Simulation summary

monoclinic Ge₂Si₅ [Cm], neutral missing germanium atom (site 3 of 4), supercell size: 42 atoms, chemical potential limit: Ge-rich by r²SCAN (remark: doubtful: it includes the strain energy of another functional's geometry) -> formation energy 3.97 eV
Pb3S2Se [P-1], neutral Se-on-S antisite (site 3 of 3), 36-atom cell, from the pure elements by PBEsol -> formation energy 0.06 eV